Computed values

Compound  Space group  Case  Method  Remark  Result  observed
Al5 As7 In2  I-4m2  neutral Al(As) (site 4 of 4), 28-atom host supercell, chemical potentials taken from the elemental phases  LDA  doubtful: it includes the strain energy of another functional's geometry  formation energy E_f 3.47 eV  -
Pt1 Si4 Ta2 W1  Pm  -  r²SCAN  -  density of states N(E) averaged over approximately E_F ± 0.4 eV 0.508 states/eV per atom  -
LaMnFeIr2As12  P-1  -  r²SCAN  doubtful: it includes the strain energy of another functional's geometry  formation energy from the elements -0.50 eV atom⁻¹  -
Ga1 Se1  -  neutral Va(Ga) in a sheet, 32-atom simulation cell  r²SCAN  doubtful  M_tot per cell 0.499 Bohr magnetons; largest local magnetic moment (spin contribution) 0.053 Bohr magnetons  -
ordered Hf0.5Ti0.5C(110)  P4/mmm  6.7 Å thick film  GGA-PBE  doubtful: it includes the strain energy of another functional's geometry  surface energy 1.67 J/m^2  -
Hf1 Se8 Sn3  P2/m  ultrathin sheet, layer number N = 1  PBE+D3(BJ)  -  formation energy from the elements -0.48 eV atom⁻¹  -
Pd3 Pt1 Sr2  R-3m  -  r²SCAN  -  calculated energy gap 0.00 eV  -
Ga1 Sb1(110)  -  6.5 Å thick film  LDA  -  surface energy 0.68 J/m^2  -
SnGeSTe  R3m  -  HSE06  doubtful: the step to a band edge, which was taken from another method's bands, may not hold here  calculated E_g^dir 0.264 eV  -
Cd2 Hg3 Se2 Te3  Cm  -  Stillinger-Weber (force field)  -  V/N 31.3 Å³/atom  -
ordered Ga0.5Al0.5N(11-20)  P3m1  4.7 Å thick film  HSE06@PBE  -  electron affinity (EA) 3.37 eV  -
MoSi2-type Au2Al(001)  -  17.5 Å thick film  vdW-DF-cx  -  surface energy 1.80 J/m^2  -
O2 Zr1(100)  P42/nmc  5.4 Å thick film  GGA-PBE  -  surface energy 1.57 J/m^2  O2 Zr1 (tetragonal, P42/nmc): mean surface energy = 0.9 J/m² (nanostructure, surface enthalpy, nanocrystalline samples, area from XRD crystallite size, oxide melt solution calorimetry)
TaNbN2  P-6m2  (11-20) surface, 8.8 Å film  GGA-PBE  -  density of states N(E) averaged over approximately E_F ± 0.2 eV 0.533 states/eV per atom  -
IrAl3  C2/m  (010) surface, 7.3 Å film  GGA-PBEsol  -  avg. NN distance r_NN 2.584 angstrom; film thickness measured between the outermost atomic centers 5.997 angstrom; smallest interatomic separation 2.526 angstrom  -
NaBiSO  I41md  -  GGA-PBE  -  V/N 19.7 Å³/atom  -